First-principles data

When the mean line of the regular W atoms inside the electrode in a stack of W(110)/a-HfO2/W(110) (+6.2 O/nm²) is calculated with PBEsol on r2SCAN geometries (remark: one small model of the interface; the stack has a lower, rebuilt form), the standard deviation over atoms of the initial-state W 4f shift is 0.02 eV.